First-principles data

FeTe (P4/nmm), on the lattice of FeSe | DFT (LDA) | density of states within about 0.2 eV of the Fermi level 0.851 states/eV per atom | mean Fermi velocity 2.972 10⁵ m/s | spin polarisation near the Fermi level -19.35 % | largest spin moment on one atom 1.858 μB
ordered ZnSe₀.₇₅Te₀.₂₅ (P3m1, No. 156) | r2SCAN+D3(BJ)-ATM | hole mass (harmonic mean over directions) 0.313 m_e
AuCuO (Cmme, No. 67) | DFT-PBEsol | shear modulus (Hill average) 3.68 GPa | Young's modulus (Hill average) 10.93 GPa | Poisson's ratio (Hill average) 0.485 | longitudinal speed of sound in a polycrystal 3.497 km/s | transverse speed of sound in a polycrystal 0.597 km/s | elastic Debye temperature 82.73 K
cubic YSn₃, uniaxial strain ∥ [111]: -3.6% | optB88-vdW (remark: doubtful) | density of states within about 0.2 eV of the Fermi level 0.520 states/eV per atom